DFT results

BLYP gives Nb$_8$Mn$_3$Fe$_5$ (No. 221) (remark: doubtful: it includes the strain energy of another functional's geometry) an enthalpy of mixing ΔH$_{mix}$ from the Pm$\bar{3}$m end members NbMn and NbFe of 10.52 meV atom⁻¹.